Calculated properties

HSE06 on r2SCAN+rVV10 geometries run on cation-anion co-doped ZrO2 (Sc on 3.12% of metal sites, F on 1.56% of anion sites) in the antipolar orthorhombic Pbca phase, σ = 0, single SQS configuration, Zr31ScO63F (remark: not checked against measurements) finished: relative energy (polar Pca2_1 phase = 0) = -6.5 meV per formula unit
rev-vdW-DF2//r2SCAN+rVV10 run on a-HfO2 with an OH site density of 6.7 sites/nm², reaction O-[C4H12NSi]* + Hf(OtBu)4 → O-Hf(OtBu)3* + [C4H12NSi]OtBu (Hf(OtBu)4 = tetrakis(tert-butoxo)hafnium) at a full inhibitor layer of bis(dimethylamino)dimethylsilane (bound by SiMe2(NMe2)2 + H* → SiC4H12N* + C2H7N; 1.7 per nm²), 1.19 nm² periodic slab model (remark: not checked against measurements; from a constrained structure, not a true saddle; one patch of a glass that a learned potential made) finished: apparent barrier (transition state vs. separated reactants) = 1.66 eV